Tl2PdSe2 (space group Pbam)
functional: r2SCAN
bulk modulus B0: 40 GPa

Co2O(PO4) (space group Pnnm)
functional: r²SCAN+U
remark: the magnetic order is undecided
largest site-resolved magnetic moment: 2.43 μB
volume magnetization μ0M: 0.60 T
energy of the lowest non-ferromagnetic order relative to the ferromagnetic state: 1 meV per magnetic atom

Cs3NiO2(O2)2 (space group P-1)
functional: r²SCAN+U
mean atomic volume: 22.9 Å^3/atom

MnS (manganese sulfide) (space group P4/nmm)
functional: r²SCAN+rVV10
ΔHf: -1.02 eV per atom
experiment: MnS (amorphous): formation enthalpy = -51.1 kcal/mol, or -1.11 eV/atom (298 K, precipitated, pink)

RbMnBr4 (space group R-3)
functional: PBE
density: 3.61 g/cm³
energy relative to competing phases: 24 meV per atom
atomisation energy per atom: 2.75 eV per atom

Zr3Co4Sn (space group I4_1/amd)
functional: r2SCAN
mean atomic volume: 16.1 Å^3/atom

RbNa2BO3 (space group Pmmn)
functional: r²SCAN+rVV10
magnetic moment: 0.00 μB/atom

NaLi(HSO4)2 (space group P1)
functional: r²SCAN+rVV10
ΔHf: -1.64 eV per atom